A C atom (in C2H7O2Si; bonded to 3 H and O) of the adsorbed product of the step O-SiMe(OMe)2* + H2O → O-SiMe(OH)(OMe)* + MeOH (earlier: SiMe(OMe)3 binds at O-H and loses OMe as MeOH) on amorphous SiO2 with 4.1 OH groups/nm² (adsorbate coverage of 0.69 per nm²) was studied in HSE06 ΔSCF on r2SCAN+rVV10 geometries (remark: its lab check passed, but had no case like this; one small patch, and a learned potential made the glass; the surface is metastable, as it has a lower form; the product may have lower forms), where its core-level C 1s binding energy (from the vacuum level of the adsorbate-free surface, calibrated to one measured line) equals 292.30 eV.